Calculations on PuAg₃Li₂O₆ [#12] with r²SCAN yield a plutonium site moment of 1.22 μB. Calculations on SnSc₃K₃S₈ [#166] with r2SCAN + SOC yield a hole-band spin splitting of 0.00 meV, an α (VB spin splitting) of 0.00 eV Å, a conduction band spin-splitting energy of 0.00 meV and a conduction-band spin-splitting coefficient α of 0.00 eV Å.